The reaction N-Hf(C5H5)(NMe2)2* + N2H4 → N-Hf(C5H5)(NMe2)(NHNH2)* + HNMe2 (co-reactant's ligand exchange; following N-H* + HfCp(NMe2)3 → N-Hf(C5H5)(NMe2)2* + HNMe2; the grafted Hf is bonded to one NH of the surface) on β-phase Si3N4(0001) with surface group densities of 6.0 nm⁻² (NH2) and 6.0 nm⁻² (NH) (1.50 nm² surface cell) was studied in r²SCAN+rVV10, where its length of the new Hf-N bond in the product equals 2.03 Å.